| Formula | Space group | System | Method | Remark | Result |
|---|---|---|---|---|---|
| intermetallic HfIrNi | #63 | - | r²SCAN | - | ρ 15.24 g/cm³; mean nearest-neighbour (NN) spacing 2.593 Å; a 4.179 Å; unit-cell parameter b 8.967 Å; cell length c 4.993 Å; mean distance between the nickel site and the 12 closest atoms 2.782 Å |
| intermetallic WPd6Ga | #123 | +2% biaxial strain in the (100) plane, other dimensions held | r²SCAN | - | mean nearest-neighbour (NN) spacing 2.751 Å; shortest Pd–neighbor distance in the first coordination shell 2.740 Å; d_max from Pd to its first coordination shell 2.866 Å |
| AuCuRb2Cl2Br4 | #139 | at 0.5 GPa | PBEsol | doubtful: two programs disagree under PBEsol | calculated bandgap energy 0.26 eV |
| TaHfS2Te2 | #156 | - | rVV10 | - | elastic tensor component C33 45.86 GPa; elastic tensor component C44 11.96 GPa; isotropic Poisson ratio (VRH) 0.247 |
| ordered Sn0.125Ge0.125Si0.75 | #5 | C2 order | PET-OMat-S (machine-learned potential) | - | mean atomic volume 22.4 Å3/atom |
| ordered CdS0.8Se0.2 | #160 | +0.5% biaxial strain in the (0001) plane | r²SCAN | - | a 4.215 Å; cell length c 51.19 Å; ρ 4.865 g/cm³; mean nearest-neighbour (NN) spacing 2.559 Å; shortest S–neighbor distance in the first coordination shell 2.545 Å; d_max from S to its first coordination shell 2.564 Å |
| Ti4C2PSe | #187 | - | PBEsol | - | enthalpy of formation -1.15 eV/atom |
| lithium iron boride (LiFe2B2) | #139 | on the lattice of MgFe2B2 | PBEsol | - | DOS near EF (about ±0.4 eV) 0.502 states/eV per atom; max. atomic spin moment ms 1.620 μ_B; magnetocrystalline anisotropy per atom (positive favours an easy axis over an easy plane) 0.092 meV atom⁻¹; volumetric magnetocrystalline anisotropy Kmc (positive for easy axis, negative for easy plane) 1.511 MJ/m³; M_orb for the most magnetic atomic species 0.049 μ_B |